## an antiparallel bilayer of ZrS2 on GaSe sliding from AbbA BaC to AbbA CbA stacking, sites lettered from the bottom, anions in capitals, strained to a common lattice
rev-vdW-DF2 results
remark: not checked against measurements; sensitive to the choice of valence shells
interlayer binding energy (in AbbA CbA stacking): 17.69 meV/Å²
sliding barrier (out of AbbA CbA stacking): 22.86 meV per unit cell
sliding barrier per area (out of AbbA CbA stacking): 1.908 meV/Å²
sliding barrier (out of AbbA BaC stacking): 6.53 meV per unit cell
peak interlayer shear stress (out of AbbA CbA stacking): 387 MPa

## antiparallel bilayer ZrSe2 sliding from AbC AcB to AbC BaC stacking, -2% in-plane biaxial strain, sites labeled bottom to top, uppercase for anions and lowercase for cations
optB86b-vdW results
remark: not checked against measurements; rough, as the gap is nearly or fully closed; sensitive to the choice of valence shells
interlayer binding energy: 22.54 meV/Å²
sliding barrier: 12.52 meV per unit cell
sliding barrier per area: 1.063 meV/Å²
peak interlayer shear stress: 250 MPa

## 5-layer stack of BN in Ab Bc Ab Ba Cb stacking, site letters run upward through the stack, cations lowercase and anions uppercase
DFT-LDA results
remark: not checked against measurements; the LDA lacks long-range dispersion
interlayer binding energy (per interface): 10.22 meV/Å²

## AbA/BaB/AcA/CbC/BcB-stacked 5-layer MoS2, site letters run upward through the stack, cations lowercase and anions uppercase
r2SCAN+rVV10 results
remark: not checked against measurements
interlayer binding energy (per interface): 22.25 meV/Å²
electrostatic potential step (vacuum above minus below): -113.5 mV
out-of-plane 2D polarization (positive upward): -1.005 pC/m